DFT results

With r2SCAN, we obtain for lanthanum cobalt nickel arsenide (LaCoNiAs2) (P4/nmm) a mean atomic volume of 17 Å³/atom. With HSE06+D3, we obtain for sodium platinum sulfide (Na2PtS2) (Cmc2_1) a calculated direct band gap of 2.86 eV, a crystal density of 5.44 g/cc and a formation energy with respect to competing phases of -30 meV per atom. Calculations on the Sc-Mg-Co compound Sc3MgCo8 (R3m) with PBEsol, harmonic yield a lowest non-acoustic phonon frequency at Γ using the PBEsol functional (negative values denote imaginary modes) of 113 1/cm, a PBEsol maximum zone-center phonon frequency without the nonanalytic term of 336 1/cm, a lowest cell-doubling zone-boundary phonon frequency from PBEsol (imaginary frequencies given as negative) of 60 1/cm, a PBEsol minimum phonon frequency ω_min (negative if imaginary, otherwise set to 0) of 0 1/cm, a PBEsol highest phonon frequency ω_max of 336 1/cm and an average phonon frequency (PBEsol) of 201 1/cm. Calculations on hafnium vanadium iodide (HfVI6) (P-31m) with r2SCAN+U yield a shear elastic modulus of 4 GPa and an elastic modulus of 11 GPa.